Calculated properties

The band of the C-C stretch of CH bonded to two C and Ru (the lower in wavenumber of 2 such; one mode per cell) at the reacting site before the step O-Ru(C5H5)* + HCOOH → O-Ru(O2CH)* + CpH (earlier: RuCp2 binds at O-H and loses Cp as CpH) on Q³ α-cristobalite SiO2(101) surface (4.9 SiOH nm⁻²) (computational cell 1.6 nm² in area) was studied in r²SCAN+rVV10, where its mean length of the stretching bonds equals 1.435 Å, its Cartesian force constant between the bond's two atoms (along the bond) equals 27.6 eV/Å² and its share of the named motion in the band equals 77 %.

the gas-phase ion-pair formation e⁻ + Te(OH)(OtBu) → Te(OtBu)⁺ + OH⁻ + e⁻ was studied in CCSD(T)//ωB97X-D3(BJ) (remark: not checked against measurements), where its thermochemical threshold energy at 0 K equals 9.07 eV.

A Tc-on-Ti substitution (Tc_Ti) in antiferrodistortive SrTiO3 (total spin moment of 0 μB in the +3 charge state and 1 μB in the +2 charge state) was studied in DD-r²SCAN (remark: the carrier changes its orbital on the way; depends on the cell's size; may include a distortion of the host itself; such barriers missed their lab check, and real ones can be far lower), where its Marcus capture barrier (electron capture at charge +3) equals 0.70 eV, its classical capture barrier from the configuration-coordinate curves (hole capture at charge +2) equals 0.05 eV and its Marcus capture barrier (hole capture at charge +2) equals 0.05 eV.

Interstitial Fe (Fe_i) in monoclinic HfO2 (total spin moment of 3 μB in the +3 charge state and 4 μB in the +2 charge state) was studied in HISS (remark: a lower electronic state was found; such values missed their lab check), where its relaxation energy (charge +3, from the geometry of charge +2) equals 1.44 eV, its Huang Rhys factor (charge +3, from the geometry of charge +2) equals 26, its effective phonon energy (charge +3, along the +3/+2 configuration coordinate) equals 50 meV, its relaxation energy (charge +2, from the geometry of charge +3) equals 1.54 eV, its Huang Rhys factor (charge +2, from the geometry of charge +3) equals 31 and its effective phonon energy (charge +2, along the +3/+2 configuration coordinate) equals 46 meV.

A Ga–C defect pair (Ga_Al–C_O) in α-Al2O3 (charge +1, spin 1/2, about C1 symmetry, nucleus: Al with 6 O at 1.81 to 2.00 Å, 2.93 Å from the atom with the most spin) was studied in PBEsol on HSE06 geometries (remark: this charge is never the stable one; the isotropic part lacks core polarization), where its isotropic ²⁷Al hyperfine coupling a equals 16.4 MHz and its axial ²⁷Al hyperfine coupling b (A∥ = a + 2b) equals 1.78 MHz.

Within optB88-vdW//rev-vdW-DF2, Rh(CH2CHCH2)3* → Rh(CH2CHCH2)2* + CH2CHCH2* on Rh(111) precovered with 3.8 I atoms/nm² (slab area 1.57 × 10⁻¹⁴ cm² per cell) (remark: the same calculation in rev-vdW-DF2 missed its lab check on clean surfaces' barriers; only an estimate, as no saddle converged) is found to have an activation barrier from the adsorbed reactant of 0.18 eV and a reverse activation barrier from the separately adsorbed products of 2.04 eV.

Chlorine trapped by the nitrogen vacancy in N3 Nb4 (I4/mmm) (most stable of the nonequivalent N vacancy sites) was studied in r²SCAN+rVV10 on rescaled r²SCAN geometries (remark: not checked against measurements; includes the vacancy's move to another kind of site), where its log10 of the vacancies per host atom needed to trap half of the Cl (100 °C) equals -11.9, its log10 of the vacancies per host atom needed to trap half of the Cl (400 °C) equals -6.8 and its log10 of the vacancies per host atom needed to trap half of the Cl (800 °C) equals -4.4.

Within HSE06 on r²SCAN geometries, the 24 Zn atoms in amorphous multicomponent oxide with In, Ga and Zn cations in a mole ratio of 1:3:2 (defect-free, melt-quenched sample 6) (remark: such values missed their lab check; a learned potential made the glass) is found to have a mean size of the quadrupole coupling C_Q of ⁶⁷Zn (over all) of 22.7 MHz, a mean size of the quadrupole coupling C_Q of ⁶⁷Zn (over the 15 bonded to 4 O) of 24.3 MHz and a mean size of the quadrupole coupling C_Q of ⁶⁷Zn (over the 9 bonded to 5 O) of 20.2 MHz.

carbon substituting for oxygen together with added hydrogen near the amorphous HfO2/amorphous InGaZn4O7 interface (0.2 angstroms inside the HfO2 (amorphous) from interface 1) was studied in HISS (remark: one site in one model; includes a wider rearrangement of the stack; the passivant doesn't stay bonded at the defect; not checked against measurements), where its binding energy (positive if bound) relative to a free H atom (charge +4 before and after) equals 1.21 eV, its binding energy (positive if bound) relative to a free H atom (charge +3 before and after) equals 2.80 eV, its binding energy (positive if bound) relative to a free H atom (charge +2 before and after) equals 1.99 eV, its binding energy (positive if bound) relative to a free H atom (charge +1 before and after) equals 3.03 eV and its binding energy (positive if bound) relative to a free H atom (Fermi level at the CBM of amorphous InGaZn4O7) equals 2.14 eV.

Within ωB97X-D3(BJ), the gas-phase silylation Rh(Me-amd)(CO)2 + SiH4 → Rh(SiH3)(CO)2 + HMe-amd (HMe-amd: N,N'-dimethylacetamidine, Me-amd: N,N'-dimethylacetamidinate) is found to have a Rh-N distance (reacting bond in the first reactant) of 2.07 Å, a Rh-N Mayer bond order (reacting bond in the first reactant) of 0.93, a Hirshfeld charge on the Rh in the first reactant of 0.22 e, a H-Si distance (reacting bond in the second reactant) of 1.48 Å and a H-Si Mayer bond order (reacting bond in the second reactant) of 0.96.

Within r²SCAN, an O atom (bonded to 3 In and 1 Ga at 1.96 to 2.44 Å) in a-InGaO (In:Ga = 3:1) (defect-free, melt-quenched sample 7) (remark: such values missed their lab check; a learned potential made the glass) is found to have a quadrupole coupling C_Q of ¹⁷O of -3.21 MHz and a field-gradient asymmetry η of 0.06.

Ir(C2H4)2(C5H7O2) on CO-precovered Ir(211) (7.7 CO per nm²) (1.82 nm² cell, acac: acetylacetonate) was studied in rev-vdW-DF2 (remark: a rough estimate, and no saddle; the path's top lies elsewhere), where its energy to press the molecule through the layer, relative to the gas equals 0.21 eV.

Al,V-codoped polar orthorhombic ZrO2 (Pca2₁) with 3.12% Al and 3.12% V on the cation sites (zero stress, single Zr30AlVO64 SQS, homogeneous polarization switching via Pbcm, O ions crossing the cation planes) was studied in r²SCAN (remark: the same calculation in r2SCAN+rVV10 missed its lab check; real films switch at far lower fields), where its intrinsic coercive field from the path's steepest slope (forward) equals 13.6 MV/cm and its intrinsic coercive field from the path's steepest slope (backward) equals 14.4 MV/cm.

Within r²SCAN+rVV10, a surface Ti atom (bonded to 5 N, and to Al of the adsorbate; 0.1 Å below the adsorbate-free surface's top heavy atom) beside the adsorbed product of the step AlEt3 → AlEt2* + Et* on bare TiN(100) (coverage 0.86 per nm²) (remark: the product may have lower forms) is found to have a shortest bond length Ti-N of 2.03 Å, a longest bond length Ti-N of 2.24 Å and a bond length Ti-Al (to the adsorbate) of 2.70 Å.

As on O's site in ZnInGaO4 (R3m) (ordered model, (1 Ga + 3 Zn)-coordinated O site, charge -1) was studied in r²SCAN, where its displacement of As from the lattice site equals 0.25 Å.

Within r²SCAN+rVV10, the reaction La-O + H2S → La-SH + H-O of one molecule with one La-O bond in La2Si2O7 with an amorphous structure (at one 2.41 Å bond picked for a low transition state, with the attacked La bonded to 7 O, and the leaving O to 1 Si and 2 La at angles of 97° and 121° to the bond, at the transition state) (remark: a learned potential made the glass; other bonds change too; the attacked bond doesn't fully break) is found to have a Bader charge of the attacked La of 2.23 e, a Bader charge of the leaving O of -1.49 e, a Bader charge of the molecule's S of -0.40 e and a Bader charge of the transferred H of 0.34 e.